DFT results

We ran rev-vdW-DF2 on Ge4SSe3 in Pm and found that its unit cell dimension a is 4.373 Å, its cell parameter along the b axis is 3.842 Å, its c-axis length is 10.93 Å, its calculated density is 5.060 g/cm^3, its average nearest-neighbour interatomic distance is 2.541 Å and its lattice parameter β (conventional cell) is 90.32 °.
When ScGa2AlN4 in Pm (uniaxial strain ε = +2% along [010]) is calculated with GW (G0W0@PBE), the calculated bandgap energy is 3.62 eV.
When GaAlN2O8 in C2 is calculated with HSE06@PBE, the calculated bandgap energy is 6.24 eV.
We ran GFN1-xTB (tight binding) on Ga3AlO6 in Cm (uniaxial strain ε = +1.6% along [010]) and found that its cell volume per atom is 11.1 Å³/atom.
We ran DFT (PBEsol) on Al4SbPAs2 in Pm and found that its hole eff. mass (directional harmonic avg.) is 0.239 m₀, its Voigt–Reuss–Hill shear modulus is 37.21 GPa, its isotropic Young's modulus in the Voigt–Reuss–Hill (VRH) scheme is 94.64 GPa, its Hill-averaged Poisson ratio is 0.272 and its calculated Vickers hardness (empirical relation) is 5.618 GPa.
When LiCuInS3 in Imm2 is calculated with DFT (PBE), the density of electronic states g(E) within roughly 0.2 eV on either side of the Fermi level is 0.415 states/eV per atom.
We ran DFT (PBE) on Tl9Sb2AsS9 in P3m1 and found that its unit cell dimension a is 9.831 Å, its c-axis length is 7.551 Å, its calculated density is 6.428 g/cm^3, its average nearest-neighbour interatomic distance is 2.683 Å, its minimum first-shell distance around As is 2.288 Å and its longest As–X distance (X = first-shell neighbor) is 2.288 Å.
When Sc2MnBiO6 in R3 is calculated with DFT (PBE), the calculated density is 5.930 g/cm^3, the average nearest-neighbour interatomic distance is 2.091 Å, the unit cell dimension a is 5.462 Å, the c-axis length is 14.63 Å and the average distance from the Mn site to its 6 nearest neighbors is 2.072 Å.
When Li4YNbO6 in C2 is calculated with DFT (PBEsol), the hole eff. mass (directional harmonic avg.) is 1.764 m₀.
We ran DFT (PBE) on CdHgSe2 in P3m1 (+1.5% uniaxial strain along [1-100]) and found that its mean transverse strain ε_trans is -0.529 %.
When Ru2IrNiSi8 in P2/m (+0.5% isotropic strain within the (001) plane) is calculated with DFT (r2SCAN), the cell volume per atom is 14.5 Å³/atom.
When IrRhAl2 in P4/mmm (+2% isotropic strain within the (001) plane) is calculated with revTPSS, the cell volume per atom is 13.6 Å³/atom.
We ran HSE06@PBE on Ge3SiO8 in C2 (+3% uniaxial strain along [100], other dimensions held) and found that its calculated minimum direct band gap is 5.449 eV.
When ScAlN2 in P4/mmm is calculated with PET-OMAD-S (machine-learned potential) (remark: without LO-TO splitting), the highest phonon wavenumber at q = 0 (without LO–TO splitting) is 624 cm⁻¹.
When CdZnSSe in Pmm2 (+2% isotropic strain within the (010) plane) is calculated with SevenNet-l3i5 (machine-learned potential), the cell volume per atom is 25.4 Å³/atom.
We ran DFT (PBEsol) on ScAl2N3 in Immm and found that its calculated density is 4.168 g/cm^3, its average nearest-neighbour interatomic distance is 2.043 Å, its unit cell dimension a is 2.955 Å, its cell parameter along the b axis is 4.291 Å, its c-axis length is 8.858 Å and its average distance from the Sc site to its 6 nearest neighbors is 2.162 Å.